Computed values

With r2SCAN+rVV10, we obtain for orthorhombic Bi₁₀Ti₆La₂Cs (space group Fmmm) (remark: the magnetic order is undecided) a maximum local moment m_max of 0.07 Bohr magnetons, a magnetization of 0.01 T, a modulus of the electron spin polarization P(EF) of 5 % and a lowest energy among non-FM spin configurations, referenced to FM of 2 meV per magnetic atom.
With r2SCAN+U, we obtain for clinoferrosilite (ferrous metasilicate) a maximum local moment m_max of 3.48 Bohr magnetons, a magnetization of 0.00 T and a lowest energy among non-FM spin configurations, referenced to FM of -2 meV per magnetic atom.